Computed values

Calculations on boundary diffusion of P in hcp Ru along the (20-21)[1-210] symmetric tilt boundary with RPBE (remark: the same calculation in r2SCAN missed its lab check) yield a ΔE_seg (reference: most stable solute site in bulk Ru, negative = segregation favored) of -1.29 eV.